DFT results

Compound, Case, Method, Remark, "Hf 4f7/2 core-level binding energy (CLBE, from the surface's pre-adsorption vacuum level, aligned to one measured peak) [eV]"
surface-hydroxylated m-HfO₂(1̄11) (2.3 OH_t and 2.3 OH_br per nm²), "surface Hf atom (bonded to 7 O; 1.5 Å below the adsorbate-free surface's top heavy atom) beside reacted Ta(NtBu)(NEt2)3 (turned into C16H40N4Ta (with H from the slab, on O)), coverage 0.57 per nm²", PBEsol ΔSCF on r2SCAN+rVV10 geometries, "its lab check passed, but had no case like this; its calibration, in a metal, may not carry over; other products may be lower; less sure for a transition metal in a compound", 20.76